Calculated properties

Within rSCAN, Li2MgNi3H9 in No. 164 is found to have a N(E) within ~0.4 eV of EF of 0.133 states/eV per atom.
TaTi3Al8 in No. 8 was studied in revTPSS, where its N(E) within ~0.4 eV of EF equals 0.434 states/eV per atom.
Ni12AlSi3 in P4/mmm was studied in DFT (LDA), where its N(E) within ~0.4 eV of EF equals 0.776 states/eV per atom.
Hf4NbWSe6Te6 in No. 1 was studied in rVV10, where its N(E) within ~0.4 eV of EF equals 0.409 states/eV per atom.